DFT results

Bi6O8S (R-3)
functional: SevenNet-l3i5 (machine-learned potential)
energy of formation: -1.11 eV per atom

tetragonal barium ruthenium cadmium nitride (Ba2RuCdN) (P4/mmm, #123)
functional: r2SCAN meta-GGA
bulk modulus: 58 GPa

trigonal tin zinc telluride (SnZnTe2) (P3m1, #156)
functional: PET-MAD-S 1.6+D3(BJ) (machine-learned potential)
lowest optical phonon at the zone centre (negative if imaginary): 18.12 cm⁻¹

tetragonal intermetallic MnFe2Ni (P4/mmm, #123), +1.6% biaxial strain in the (001) plane
functional: GGA-PBEsol
remark: doubtful
density of states within about 0.2 eV of the Fermi level: 1.037 states/eV per atom
mean Fermi velocity: 3.082 10⁵ m/s
spin polarisation near the Fermi level: 11.67 %
largest spin moment on one atom: 1.931 μB
energy relative to the unstrained cell: 4.456 meV/atom
mean in-plane stress, positive in tension: 4.107 GPa

tetragonal magnesium iron nickel oxide (Mg5FeNi2O8) (P4/mmm, #123)
functional: GGA-PBEsol
remark: not the ground state
volume: 9.3 Å³ per atom

orthorhombic hafnium zirconium nitride (HfZr2N2) (Immm, #71)
functional: PET-OMAD-S (machine-learned potential)
energy of formation: -1.66 eV per atom

orthorhombic ZnAu2GeS4 (Pmn21, #31)
functional: HSE06 hybrid DFT
computed smallest direct gap: 2.041 eV

rhombohedral In4HgSb4Se (R3m, #160)
functional: HSE06 hybrid DFT
remark: doubtful: it includes the strain energy of another functional's geometry
energy of formation: -0.25 eV per atom

tetragonal intermetallic TaW7 (P4/mmm, #123), +1% biaxial strain in the (100) plane
functional: N12
density of states within about 0.2 eV of the Fermi level: 0.371 states/eV per atom
energy relative to the unstrained cell: 4.370 meV/atom
mean in-plane stress, positive in tension: 4.819 GPa

orthorhombic iron iridium nitride (FeIrN4) (P21212, #18)
functional: PET-OMat-S (machine-learned potential)
bulk modulus: 290 GPa

tetragonal intermetallic TaHf6 (I4/mmm, #139)
functional: r2SCAN+SOC
energy of formation: 0.13 eV per atom

PbO2 (C2/m)
functional: DFT-LDA
density of states within about 0.2 eV of the Fermi level: 0.133 states/eV per atom

rhombohedral lead zinc telluride (PbZnTe2) (R3m, #160), +2% biaxial strain in the (0001) plane
functional: HSE06+D3
computed smallest direct gap: 1.130 eV
energy relative to the unstrained cell: 5.254 meV/atom
mean in-plane stress, positive in tension: 1.171 GPa

monoclinic Zn4Ag2Sc8MgLi (P2/m, #10)
functional: GGA-PBEsol
energy of formation: -0.24 eV per atom

triclinic C8H10N14O4 (P-1, #2)
functional: r2SCAN+D4
remark: doubtful
mean electron mass: 4.50 electron masses

tetragonal Pd6SbTe2 (I4mm, #107), +1% biaxial strain in the (001) plane, other dimensions held
functional: GGA-PBEsol
density of states within about 0.2 eV of the Fermi level: 0.559 states/eV per atom
energy relative to the unstrained cell: 2.298 meV/atom
mean in-plane stress, positive in tension: 2.113 GPa